1. Ni11O12 (space group C2, No. 5): r2SCAN+U theoretical density 6.49 g/cc
2. CoMnN2 (space group I-42d, No. 122): r2SCAN meta-GGA theoretical density 5.73 g/cc, energy above the convex hull of competing phases 54 meV/atom, cohesive energy 4.62 eV per atom, DOS at the Fermi level 0.27 per eV per atom
3. Cu7Ga8Se16 (space group P-4, No. 81): r2SCAN+rVV10 theoretical density 5.55 g/cc, energy above the convex hull of competing phases -3 meV/atom, cohesive energy 3.68 eV per atom, DOS at the Fermi level 0.27 per eV per atom
4. NiGe(OH)6 (space group P-1, No. 2): r2SCAN+U theoretical density 3.81 g/cc, energy above the convex hull of competing phases -14 meV/atom
5. ThAl2 (space group I41/amd): r2SCAN meta-GGA theoretical density 6.71 g/cc, energy above the convex hull of competing phases -58 meV/atom, cohesive energy 4.88 eV per atom, DOS at the Fermi level 0.10 per eV per atom; vs lab value: ThAl2 (AlB2 type, P6/mmm): density 6.85 g/cm³ (powder, X-ray density)
6. Y3N2F2 (space group R-3m, No. 166): r2SCAN+rVV10 theoretical density 5.63 g/cc, energy above the convex hull of competing phases 15 meV/atom, cohesive energy 6.36 eV per atom, DOS at the Fermi level 0.14 per eV per atom
7. HgZn3Te4 (space group I-42m): r2SCAN+rVV10 theoretical density 6.35 g/cc, energy above the convex hull of competing phases 5 meV/atom, cohesive energy 2.39 eV per atom
8. PbHfN2 (space group P-3m1): vdW-DF3-opt2 theoretical density 10.73 g/cc, energy above the convex hull of competing phases 251 meV/atom
9. AgInZrS4 (space group P4122, No. 91): r2SCAN+rVV10 theoretical density 4.68 g/cc, energy above the convex hull of competing phases 7 meV/atom, cohesive energy 4.51 eV per atom
10. scheelite-type hafnium germanate: SCAN theoretical density 8.50 g/cc
11. YSc3Se6 (space group R3, No. 146): r2SCAN+rVV10 theoretical density 4.61 g/cc, energy above the convex hull of competing phases 51 meV/atom, cohesive energy 5.29 eV per atom
12. ScNbFeAl3 (space group P63mc): r2SCAN meta-GGA theoretical density 4.73 g/cc, cohesive energy 4.70 eV per atom, DOS at the Fermi level 0.513 per eV per atom
13. Rb2KZr2I7 (space group C2/c): r2SCAN+rVV10 theoretical density 4.49 g/cc, energy above the convex hull of competing phases 41 meV/atom, cohesive energy 3.39 eV per atom
14. Li2Co12Ni7 (space group P-3m1): r2SCAN meta-GGA theoretical density 8.33 g/cc, energy above the convex hull of competing phases 34 meV/atom, cohesive energy 4.39 eV per atom, DOS at the Fermi level 0.61 per eV per atom
15. GdBeAlO4 (space group Pnma, No. 62): r2SCAN meta-GGA theoretical density 6.20 g/cc, energy above the convex hull of competing phases 156 meV/atom, cohesive energy 6.51 eV per atom
16. BaAg2GeS4 (space group Ama2): r2SCAN+rVV10 theoretical density 4.77 g/cc, energy above the convex hull of competing phases 26 meV/atom, cohesive energy 4.03 eV per atom; vs lab value: BaAg2GeS4 (tetragonal, I-42m): density 4.93 g/cm³ (calculated from X-ray cell)